When high-temperature Ru₂Ge₃ is calculated with PET-MAD-S 1.6 (machine-learned potential), the formation energy is -0.32 eV atom⁻¹. When a neutral Ta vacancy in Ta2Fe3Sn (P63/mmc) (36-atom cell, from the pure elements) is calculated with rVV10 (remark: doubtful: it includes the strain energy of another functional's geometry), the defect formation energy is 2.21 eV. We ran PET-OMat-S (machine-learned potential) on the (0001) surface of Mg3BN3 (P63/m) (4.5 Å film) and found that its surface formation energy is 0.63 J m-2. When a neutral Cu-on-Al antisite (9-fold site) in PtCu2Al2 (P3m1) (30-atom cell) is calculated with DFT-HSE06, the mean density of states in a window of roughly ±0.4 eV centred on E_F is 0.295 states/eV per atom. We ran HSE12s on the (001) surface of LaFeSi2 (Cmcm) (8.0 Å film) (remark: doubtful: it includes the strain energy of another functional's geometry) and found that its surface formation energy is -0.14 J m-2. We ran DFT-r2SCAN on a neutral arsenic antisite on the aluminum site (As_Al) in orthorhombic Al1 As2 In3 Sb2 (Fmm2) (32-atom cell, from the pure elements) and found that its defect formation energy is 2.01 eV. When a (001) slab of monoclinic Ag6 Al1 (C2/m) (18.8 Å film) is calculated with DFT-HSE06, the work function Φ is 3.96 eV. When gallium-site mercury (Hg_Ga) (site 2 of 3) in monoclinic Al1 Ga1 O3 (Cm) (1 in 9) is calculated with rev-vdW-DF2, the M_tot per cell is 1 Bohr magnetons and the maximum spin magnetic moment on a single atom is 0.214 Bohr magnetons. When a (110) slab of tetragonal Al2 Mo1 W1 (P4mm) (6.8 Å film) is calculated with mBEEF, the mean density of states in a window of roughly ±0.2 eV centred on E_F is 0.652 states/eV per atom. We ran WC on a neutral aluminum antisite on the molybdenum site (Al_Mo) (site 3 of 3) in trigonal Al2 C2 Mo3 Nb1 (P3m1) (32-atom cell) and found that its mean density of states in a window of roughly ±0.4 eV centred on E_F is 0.540 states/eV per atom. We ran PET-OMat-S (machine-learned potential) on monoclinic Ge2 Si1 Y6 Zn3 (C2/m) and found that its G_VRH is 28.03 GPa, its isotropic Young's modulus in the Voigt–Reuss–Hill (VRH) scheme is 73.86 GPa, its largest normal-mode wavenumber at the simulation cell's Brillouin-zone center is 253.8 cm⁻¹, its mixing enthalpy with respect to P4/mmm Y₂ZnSi and P4/mmm Y₂ZnGe is 0.625 meV/atom, its Poisson's ratio from the Hill-averaged bulk and shear moduli is 0.318 and its longitudinal wave speed c_L in a polycrystal is 4.330 km s⁻¹. When cobalt-site rhodium (Rh_Co) in tetragonal Co1 Ge1 Mg1 (P4/nmm) (1 in 8) is calculated with DFT-HSE06, the substitution energy E_sub is -1.56 eV.